With SevenNet-0 (machine-learned potential), we obtain for YScTaNbO8 (C2, No. 5) a transverse speed of sound in a polycrystal of 3.019 km/s and an elastic Debye temperature of 439.9 K.
Calculations on Al3InPAs3 (Pmm2, No. 25) with PET-OMAD-S (machine-learned potential) yield a transverse speed of sound in a polycrystal of 2.902 km/s and an elastic Debye temperature of 336.5 K.